Simulation summary

Within DFT (r2SCAN), Ga2ZnCoBa [No. 123] is found to have a volume magnetization μ0M of 0.097 T and an electron spin polarisation at εF of 13 %. Bi5Cu2O12 [C2/m] was studied in DFT (r2SCAN), where its elastic tensor component C11 equals 210 GPa, its elastic tensor component C12 equals 107 GPa, its elastic tensor component C13 equals 99.7 GPa, its elastic tensor component C22 equals 212 GPa, its elastic tensor component C23 equals 99.2 GPa and its elastic tensor component C33 equals 185 GPa.